La11V12O36 (space group P1) by r2SCAN+U (remark: not an altermagnet) -> current spin polarization along the optimal direction 0.00 %, maximal altermagnetic spin-splitting energy 0.00 eV, average altermagnetic spin splitting 0.000 eV
lithium molybdenum oxide (LiMo2O4) (space group Cc) by r2SCAN+U (remark: not an altermagnet) -> current spin polarization along the optimal direction 0.00 %, maximal altermagnetic spin-splitting energy 0.00 eV, average altermagnetic spin splitting 0.000 eV
strontium vanadium oxide (Sr3VO6) (space group Cmc21) by r²SCAN (remark: not an altermagnet) -> current spin polarization along the optimal direction 0.00 %, maximal altermagnetic spin-splitting energy 0.00 eV, average altermagnetic spin splitting 0.000 eV
lithium cobalt oxide (Li2CoO3) (space group Fddd) by r2SCAN+U (remark: not an altermagnet) -> current spin polarization along the optimal direction 0.00 %, maximal altermagnetic spin-splitting energy 0.00 eV, average altermagnetic spin splitting 0.000 eV
magnesium vanadium oxide (MgV4O5) (space group C2/m) by r2SCAN+U (remark: not an altermagnet) -> current spin polarization along the optimal direction 0.00 %, maximal altermagnetic spin-splitting energy 0.00 eV, average altermagnetic spin splitting 0.000 eV
C15 Co2Nb by r²SCAN -> current spin polarization along the optimal direction 0.00 %, maximal altermagnetic spin-splitting energy 0.00 eV, average altermagnetic spin splitting 0.000 eV, altermagnetic (AM) stabilisation energy ΔE = min(E_non-AM) − min(EAM) -67.3 meV per magnetic atom
Ni2Te3O8 (space group C2/c) by r2SCAN+U -> current spin polarization along the optimal direction 0.00 %, maximal altermagnetic spin-splitting energy 0.00 eV, average altermagnetic spin splitting 0.000 eV, altermagnetic (AM) stabilisation energy ΔE = min(E_non-AM) − min(EAM) -4.9 meV per magnetic atom
paramontroseite vanadium dioxide (space group Pnma) by r2SCAN+U -> current spin polarization along the optimal direction 0.00 %, maximal altermagnetic spin-splitting energy 0.00 eV, average altermagnetic spin splitting 0.000 eV, altermagnetic (AM) stabilisation energy ΔE = min(E_non-AM) − min(EAM) -14.6 meV per magnetic atom
Mn2NiSb2O10 (space group P42/mnm) by r2SCAN+U (remark: not an altermagnet) -> current spin polarization along the optimal direction 0.00 %, maximal altermagnetic spin-splitting energy 0.00 eV, average altermagnetic spin splitting 0.000 eV
GaMn2SrAsO3 (space group I4mm) by r²SCAN (remark: not an altermagnet) -> current spin polarization along the optimal direction 0.00 %, maximal altermagnetic spin-splitting energy 0.00 eV, average altermagnetic spin splitting 0.000 eV
magnesium vanadium oxide (MgV2O4) (space group I41/a) by r2SCAN+U (remark: not an altermagnet) -> current spin polarization along the optimal direction 0.00 %, maximal altermagnetic spin-splitting energy 0.00 eV, average altermagnetic spin splitting 0.000 eV
Fe7O8 (space group P-1) by r2SCAN+U (remark: not an altermagnet) -> current spin polarization along the optimal direction 0.00 %, maximal altermagnetic spin-splitting energy 0.00 eV, average altermagnetic spin splitting 0.000 eV
copper molybdate (space group I41md) by r2SCAN+U (remark: not an altermagnet) -> current spin polarization along the optimal direction 0.00 %, maximal altermagnetic spin-splitting energy 0.00 eV, average altermagnetic spin splitting 0.000 eV
gamma-V2LiO5 by r2SCAN+U -> current spin polarization along the optimal direction 0.00 %, maximal altermagnetic spin-splitting energy 0.00 eV, average altermagnetic spin splitting 0.000 eV, altermagnetic (AM) stabilisation energy ΔE = min(E_non-AM) − min(EAM) -4.8 meV per magnetic atom
FeIr intermetallic (space group P63/mmc) by r²SCAN -> current spin polarization along the optimal direction 0.00 %, maximal altermagnetic spin-splitting energy 0.59 eV, average altermagnetic spin splitting 0.092 eV, altermagnetic (AM) stabilisation energy ΔE = min(E_non-AM) − min(EAM) 46.6 meV per magnetic atom
zircon-type neodymium chromate(V) by r2SCAN+U -> current spin polarization along the optimal direction 0.00 %, maximal altermagnetic spin-splitting energy 0.00 eV, average altermagnetic spin splitting 0.000 eV